Simulation summary

At the r2SCAN level, the PdSn/β-Ga2O3(100) contact shows a specific interface energy γi of 1.59 J m⁻².